First-principles data

amorphous InGaZnO<sub>4</sub>, O atom (bonded to 2 In and 2 Zn; 3.12 Å from the defect) at an O vacancy holding two H (charge +2; as one H on metal and a hydroxyl; the missing O was bonded to 3 In and 1 Zn; nearest metals In at 2.0 Å, In at 2.3 Å, In at 2.4 Å, Zn at 2.4 Å and Zn at 3.0 Å) | LAK on r2SCAN geometries (remark: such values missed their lab check; a learned potential made the glass) | ¹⁷O quadrupolar coupling constant C_Q 3.74 MHz